When Cu₂CdSnS₂Te₂ (Fmm2) (under 2 GPa pressure) is calculated with LDA, the volume is 23.7 Å^3/atom. When SrAu₂CuGe (Imm2) is calculated with r²SCAN+SOC, the average DOS within approximately ±0.2 eV of the Fermi level is 0.398 states/eV per atom. When Zr₄AgAu₃Zn₄ (Imm2) is calculated with SevenNet-0 (machine-learned potential), the isotropic shear modulus μ (Hill approximation) is 22.09 GPa, the Hill Young's modulus EH is 62.29 GPa, the highest Gamma-point phonon wavenumber of the calculated cell is 192.5 1/cm, the ΔE_mix vs. P6̄m2 ZrAgZn and P6̄m2 ZrAuZn is -13.44 meV per atom, the Poisson's ratio (Voigt–Reuss–Hill average) is 0.410 and the aggregate compressional wave velocity VP is 3.809 km s⁻¹. We ran MACE-MPA-0+D3(BJ) (machine-learned potential) on Au₂SiTe₃ (Cmc2₁) (remark: without LO-TO splitting) and found that its highest Γ-point phonon frequency is 333 1/cm.